Simulation summary

1. SnInTi6 (P-6m2): MACE-MPA-0 (machine-learned potential) (remark: without LO-TO splitting) highest-frequency Γ mode without LO–TO splitting 198 cm^-1
2. CdK2GeCl6 (R3): DFT-PBEsol (remark: without LO-TO splitting) highest-frequency Γ mode without LO–TO splitting 263 cm^-1